First-principles data

* Gd-substituted wurtzite AlN (33.3% cation-site substitution), (0001) thin film under -3% biaxial strain, one quasirandom Al₃₂Gd₁₆N₄₈ supercell: r²SCAN+rVV10 volume per cation site 24.64 Å³, c/a ratio 1.659, mean internal parameter u 0.3764, mean in-plane stress (positive if tensile) -7.8 GPa
* perovskite BaZrO3, (110) film at -2% biaxial strain, space group Imma, pseudocubic axes a ≤ b: GGA-PBEsol (remark: the same calculation in PBEsol on the r2SCAN+rVV10 structure missed its lab check) optical permittivity along a 4.98, optical permittivity along b 4.98, optical permittivity along c 4.94